InGa2Sb2P (Cmc21) by DFT-LDA (remark: doubtful: it includes the strain energy of another functional's geometry) => energy of mixing from InGa2P3 and InGa2Sb3 in the Cmc21 structure 34.26 meV/atom